{"formula": "bare α-Al2O3(0001)", "case": "C atom (in C2F3O2; bonded to 3 F and C) of reacted CF3COOH (split into C2F3O2 (on Al) and H (on O)), coverage 0.73 per nm²", "xc": "r2SCAN ΔSCF on r2SCAN+rVV10 geometries", "remark": "not checked against measurements; other products may be lower; less sure, as electrons probably drifted into a level that the hole pulls down", "core-level C 1s binding-energy shift (relative to C bonded to 3 F and C in gaseous CF3COOH) [eV]": -1.09, "final-state (screening) part of the C 1s shift (relative to C bonded to 3 F and C in gaseous CF3COOH) [eV]": -1.28}
{"formula": "amorphous SiO2 with 4.1 OH per nm²", "case": "C atom (in C12H34N4Zr; bonded to 2 H, N and C; one of 4 alike) of reacted Zr(NEtMe)4 (turned into C12H34N4Zr (with H2 from the slab, on O)), coverage 0.69 per nm²", "xc": "PBEsol ΔSCF on r2SCAN+rVV10 geometries", "remark": "not checked against measurements; one small patch, and a learned potential made the glass; the surface is metastable, as it has a lower form; other products may be lower", "core-level C 1s binding-energy shift (relative to C bonded to 2 H, N and C in gaseous Zr(NEtMe)4) [eV]": 0.63}